First-principles data

ωB97M-V/SMD//B3LYP-D4 gives the intermediate in the aqueous cleavage of the Ga-N bond of GaF2(H2O)-NHGa(OH)2(H2O) (a cluster model of GaN) by HCl (3 further explicit waters, etchant at 1 mol/L, its parts already together, a path on which the metal first binds the new group; at this point: with the bond whole and a new group other than water on the metal) a Ga-N Wiberg bond order (bond to the leaving group) of 0.52, an intrinsic atomic orbital charge on the central Ga of 1.23 e, an intrinsic atomic orbital charge on the leaving N of -0.95 e and a Ga-Cl Wiberg bond order (new bond) of 0.81.